r²SCAN run on wurtzite AlN, complex of interstitial H and Al-site Li, charge -1, C3v symmetry, local vibrational mode: the 2nd highest of 2, mostly of atoms other than the defect's H and Li, in a phonon gap finished: fraction of the mode's kinetic energy on an Al atom 2.57 Å from the defect's Li (2nd largest fraction among 3 such atoms) = 0.03, fraction of the mode's kinetic energy on an Al atom 2.57 Å from the defect's Li (3rd largest fraction among 3 such atoms) = 0.02
HSE run on ordered Ge0.25Si0.75 (space group P-4m2, no. 115), Si-site Cu, ordered alloy, Wyckoff position 2g with 2 Si and 2 Ge neighbors at an average distance of 2.38 Å, chemical potentials of the pure elements (remark: not checked against measurements) finished: thermodynamically stable charge state at E_F = E_VBM + E_g/2 = 0.00 e